compound & space group & system & functional & calculated band gap [eV] \\
\hline
Mg$_2$Y$_3$Au$_3$Zn & Amm2 & (010) facet, 19.5 Å film & r2SCAN+SOC & 0.0 \\